Simulation summary

ωB97X-D3(BJ) gives gaseous Ir(CH3CH(CH3)O)F5 a net dipole moment of 5.83 D. scalar-relativistic r2SCAN gives an isolated pair of neutral K and Hg atoms (lowest electronic state found, positive if the Hg end is positive) a dipole moment at a separation of 0.3 Å of 3.20 D, a dipole moment at a separation of 0.35 Å of 0.67 D, a dipole moment at a separation of 0.4 Å of 2.66 D, a dipole moment at a separation of 0.45 Å of 0.08 D, a dipole moment at a separation of 0.5 Å of -1.54 D and a dipole moment at a separation of 0.6 Å of -4.22 D. ωB97M-V without VV10//ωB97X-D3(BJ) predicts that gaseous HfCl2(OEt) (name: dichloro(ethoxo)hafnium) has a net dipole moment of 3.35 D. PBE0-D3(BJ) gives gaseous In(NMe2) a magnitude of the dipole moment of 0.35 D, a HOMO level of -5.56 eV, a theoretical HOMO-LUMO separation of 4.09 eV, a zero point energy of 210.4 kJ/mol, a S°(298 K) of 325 J/(mol K) and a harmonic frequency of the strongest IR band of 2944 cm^-1.